Calculated properties

## monoclinic TiZrGe2Si2 (C2), +1% isotropic strain within the (001) plane
DFT-r2SCAN results
maximum first-shell bond length around silicon: 3.386 Å
ε_zz (z normal to the (001) plane): -0.376 %

## CrTaO4 (Cmmm), -2% biaxial strain in the (001) plane
MACE-MPA-0 (machine-learned potential) results
energy relative to the unstrained structure: 11.05 meV atom⁻¹
average in-plane normal stress (+ tensile, − compressive): -8.060 GPa

## cubic Zr2NdNaO6 (Fm-3m)
DFT-PBE results
theoretical density: 5.223 g/cm³
mean nearest-neighbor separation: 2.240 Å
lattice constant a: 8.275 Å
mean Nd-site bond distance (CN = 12): 2.926 Å

## rhombohedral InHg (R-3m), +1.2% isotropic strain within the (0001) plane
r²SCAN+SOC results
remark: doubtful
energy relative to the unstrained structure: 0.659 meV atom⁻¹

## monoclinic CSi4 (Cm)
DFT-PBE results
average DOS within approximately ±0.2 eV of the Fermi level: 0.074 states/eV per atom

## WTiO4 (P-421m), +4.5% biaxial strain in the (001) plane
DFT-PBEsol results
ε_zz (z normal to the (001) plane): -3.705 %

## monoclinic Pb7S6Se (C2/m), uniaxial [001] strain of +1%
DFT-r2SCAN results
lattice constant a: 18.48 Å
b lattice parameter: 4.231 Å
unit cell dimension c: 10.50 Å
theoretical density: 7.527 g/cm³
mean nearest-neighbor separation: 2.989 Å
shortest bond length from Pb to its first coordination sphere: 2.982 Å

## tetragonal TaYO4 (P-4m2), under 1.5 GPa
DFT-PBEsol results
remark: doubtful
CBM effective mass: 0.65 m_0

## RuIrGeSi (P4mm)
DFT-r2SCAN results
average DOS within approximately ±0.2 eV of the Fermi level: 0.417 states/eV per atom
average Fermi velocity: 5.555 10⁵ m/s
elastic stiffness c11: 423.9 GPa
elastic stiffness c12: 118.5 GPa
elastic stiffness c13: 182.7 GPa
elastic stiffness c33: 317.6 GPa

## rhombohedral AlYO3 (R32)
DFT-PBE results
theoretical electronic band gap: 4.14 eV

## tetragonal TiZrBa2O6 (P4mm), +3% isotropic strain within the (110) plane
DFT-PBE results
atomic volume: 14.8 Å3/atom

## trigonal LuScO3 (P3m1)
DFT-PBEsol results
theoretical density: 7.707 g/cm³
mean nearest-neighbor separation: 2.137 Å
lattice constant a: 3.453 Å
unit cell dimension c: 5.592 Å
mean Sc-site bond distance (CN = 7): 2.239 Å

## rhombohedral V3MnLi2O8 (R3m), uniaxial [0001] strain of -0.5%
DFT-PBE results
mean lateral strain ε_lat: 0.113 %

## trigonal Ge3Si (P3m1), +1.5% isotropic strain within the (0001) plane
DFT (LDA) results
atomic volume: 21.7 Å3/atom

## hexagonal Co6NbW (P-6m2)
DFT-PBEsol results
heat of formation: -0.19 eV/atom

## monoclinic Mo4S5Se3 (Pm), Pm ordering, 25% unlike pairs
DFT-HSE06 results
theoretical electronic band gap: 1.16 eV